{"formula": "tetragonal (P42/nmc) ZrO2 with Sn on 3.12% of the cation sites", "case": "stress-free, one quasi-random Zr31SnO64 cell", "xc": "r²SCAN", "remark": "not checked against measurements", "shortest pseudocubic lattice parameter [Å]": 5.093, "length of the middle pseudocubic axis [Å]": 5.093, "pseudocubic long-axis length [Å]": 5.234}
{"formula": "yttrium-doped ZrO2, monoclinic P21/c polymorph, 6.25% cation-site substitution, 1.56% of O sites vacant as compensation", "case": "+1% biaxial strain relative to the polar phase's (111) plane, lowest-energy orientation for this phase, one Zr30Y2O63 SQS cell", "xc": "r²SCAN", "remark": "not checked against measurements", "shortest pseudocubic lattice parameter [Å]": 4.996, "length of the middle pseudocubic axis [Å]": 5.144, "pseudocubic long-axis length [Å]": 5.334}
{"formula": "t-Hf0.5Zr0.5O2:Gd (P42/nmc) with 6.25% Gd on the cation sublattice and 1.56% charge-compensating V_O on the O sublattice", "case": "-1% biaxial strain relative to the polar phase's (111) plane, lowest-energy orientation for this phase, one Hf15Zr15Gd2O63 SQS cell", "xc": "LDA", "remark": "not checked against measurements", "shortest pseudocubic lattice parameter [Å]": 5.032, "length of the middle pseudocubic axis [Å]": 5.053, "pseudocubic long-axis length [Å]": 5.091}
{"formula": "defective monoclinic ZrO2 (P21/c) containing non-charge-compensated O vacancies, 4.69% of O sites", "case": "fully relaxed Zr32O61 supercell", "xc": "r²SCAN", "remark": "not checked against measurements", "shortest pseudocubic lattice parameter [Å]": 5.148, "length of the middle pseudocubic axis [Å]": 5.227, "pseudocubic long-axis length [Å]": 5.311}